First-principles data

Q: What does BKS (force field) give for stishovite (SiO₂) (space group No. 136)?
A: The ΔE relative to Pa3̄ is -468.4 meV/atom.